## PdNi3Se6 [R3], neutral Ni monovacancy (V_Ni) (site 3 of 3), 30 atoms per supercell, pure elements as reference
MACE-MPA-0 (machine-learned potential) results
defect formation energy: 1.0 eV

## YbBi2O4Cl [P4/mmm], neutral O vacancy, 32-atom cell, from the pure elements
optPBE-vdW results
defect formation energy: -0.2 eV

## Ba2MgCu2 [P4/mbm], neutral Ba monovacancy (V_Ba), 40 atoms per supercell, pure elements as reference
PET-OMat-S (machine-learned potential) results
defect formation energy: 1.7 eV

## Zr2IrNi3Si4 [P-4m2], neutral Ir monovacancy (V_Ir), 40 atoms per supercell, pure elements as reference
SevenNet-0 (machine-learned potential) results
defect formation energy: 1.7 eV

## Nb2CrFe3 [R-3m], neutral Cr monovacancy (V_Cr), 24 atoms per supercell, pure elements as reference
PET-OMat-S (machine-learned potential) results
defect formation energy: 1.7 eV

## Mg2RhAl4Ge2 [C2/m], neutral Al vacancy, 36-atom cell, from the pure elements
HSE06 hybrid DFT results
remark: doubtful: it includes the strain energy of another functional's geometry
defect formation energy: 1.3 eV

## double perovskite Bi2MnNiO6 [P2_1/c], neutral Mn on the Ni site (Mn_Ni), 40 atoms per supercell, pure elements as reference
HSE06 hybrid DFT results
remark: doubtful: it includes the strain energy of another functional's geometry
defect formation energy: -0.8 eV

## Ti3AgCu4 [Pmm2], neutral Ag monovacancy (V_Ag), 32 atoms per supercell, pure elements as reference
HSE06 hybrid DFT results
remark: doubtful: it includes the strain energy of another functional's geometry
defect formation energy: 0.9 eV

## SrTiPd6 [P4/mmm], neutral Pd monovacancy (V_Pd) (next to 8 Pd and 4 Sr), 32 atoms per supercell, pure elements as reference
TM results
remark: doubtful: it includes the strain energy of another functional's geometry
defect formation energy: 0.7 eV

## TiNi2Al [P6_3/mmc], neutral Ti on the Ni site (Ti_Ni), 32 atoms per supercell, pure elements as reference
DFT-LDA results
remark: doubtful: it includes the strain energy of another functional's geometry
defect formation energy: 1.7 eV

## SrZn2F6 [P-31m], neutral Zn monovacancy (V_Zn), 27 atoms per supercell, pure elements as reference
DFT (PBEsol) results
defect formation energy: 7.9 eV

## CoAl2 [P4/mmm], neutral Al monovacancy (V_Al), 24-atom simulation cell, Al-rich chemical potentials
MACE-MPA-0 (machine-learned potential) results
defect formation energy: 2.2 eV

## RbTe [Pbam], neutral Te vacancy, 32-atom cell, Te-rich
PET-OMat-S (machine-learned potential) results
defect formation energy: 0.8 eV

## Ti2TaRu6Al3 [P-3m1], neutral Ru vacancy (next to 4 Al and 4 Ti), 36-atom cell, from the pure elements
HSE06 hybrid DFT results
remark: doubtful: it includes the strain energy of another functional's geometry
defect formation energy: 2.7 eV

## Ba2ZrMoO6 [I4/mmm], neutral Ba monovacancy (V_Ba), 30 atoms per supercell, pure elements as reference
WC results
remark: doubtful: it includes the strain energy of another functional's geometry
defect formation energy: 4.6 eV

## WMoSSe3, neutral Se monovacancy (V_Se) (site 2 of 3) in a sheet, 36 atoms per supercell, pure elements as reference
r2SCAN-L results
remark: doubtful: it includes the strain energy of another functional's geometry
defect formation energy: 2.4 eV